* cubic Eu3F10Rb [Fm-3m, cubic]: r²SCAN shifted to the HSE06 gap direct absorption edge (α = 10 μm⁻¹) 5.14 eV, absorption coefficient at 589 nm from direct transitions 0.00 per μm, limiting efficiency of a 0.5-micrometre-thick solar cell based on the direct absorption spectrum 0.0 %
* cubic CdCs4O12U3 [Im-3m, cubic]: r²SCAN shifted to the HSE06 gap with spin–orbit coupling direct absorption edge (α = 10 μm⁻¹) 3.96 eV, absorption coefficient at 589 nm from direct transitions 0.00 per μm, limiting efficiency of a 0.5-micrometre-thick solar cell based on the direct absorption spectrum 2.0 %